Computed values

compound, symmetry, functional, result
LaRhN, P42/mmc, DFT-r2SCAN, dNN(Rh–N) 1.92 angstrom; dNN(La–N) 2.66 angstrom
Sr3Ag2Sn3, Cmcm, DFT-r2SCAN, dNN(Ag–Sn) 2.83 angstrom; dNN(Sr–Ag) 3.40 angstrom; dNN(Sr–Sn) 3.41 angstrom
Ba2Au5Ga2, P4/mmm, DFT-r2SCAN, dNN(Au–Ga) 2.58 angstrom; dNN(Ba–Au) 3.31 angstrom
C17H11NO4, P-1, r²SCAN+rVV10, dNN(C–H) 1.08 angstrom; dNN(C–O) 1.21 angstrom; shortest C–C bond length 1.38 angstrom; dNN(C–N) 1.40 angstrom
La5Sn4, Pnma, DFT-r2SCAN, shortest Sn–Sn bond length 3.01 angstrom; dNN(La–Sn) 3.24 angstrom
CaLaCo4As4, P4/mmm, DFT-r2SCAN, dNN(Co–As) 2.32 angstrom; dNN(Ca–As) 3.16 angstrom; dNN(La–As) 3.23 angstrom
C16H13N3O3, R3, r²SCAN+rVV10, dNN(C–H) 1.08 angstrom; dNN(C–O) 1.24 angstrom; dNN(C–N) 1.36 angstrom
cheremnykhite (Pb3Zn3V2TeO14), -, DFT-r2SCAN, dNN(V–O) 1.68 angstrom; dNN(Te–O) 1.93 angstrom; dNN(Zn–O) 1.93 angstrom; dNN(Pb–O) 2.34 angstrom
Ti3WRu2, P4/mmm, DFT-r2SCAN, dNN(Ti–Ru) 2.66 angstrom; dNN(Ti–W) 2.73 angstrom
C16H16N2O4S, P21, r²SCAN+rVV10, dNN(C–H) 1.08 angstrom; dNN(O–N) 1.22 angstrom; shortest C–C bond length 1.39 angstrom; dNN(O–S) 1.44 angstrom; dNN(C–N) 1.47 angstrom
MgGaVO4, P4122, r²SCAN+U, dNN(Ga–O) 1.87 angstrom; dNN(V–O) 1.99 angstrom; dNN(Mg–O) 2.04 angstrom
NiRu4Al5, P4/mmm, DFT-r2SCAN, dNN(Ru–Al) 2.53 angstrom; dNN(Ni–Al) 2.54 angstrom
La2Rh2O7, Fd-3m, DFT-r2SCAN, dNN(Rh–O) 2.02 angstrom; dNN(La–O) 2.26 angstrom
InICl2, C2/m, r²SCAN+rVV10, dNN(In–Cl) 2.55 angstrom; dNN(In–I) 2.87 angstrom
LaCeZn2As2O2, P4mm, DFT-r2SCAN, dNN(Ce–O) 2.35 angstrom; dNN(La–O) 2.39 angstrom; dNN(Zn–As) 2.55 angstrom
ScPtGa4, Cmcm, DFT-r2SCAN, dNN(Pt–Ga) 2.48 angstrom; shortest Ga–Ga bond length 2.62 angstrom; dNN(Sc–Ga) 2.72 angstrom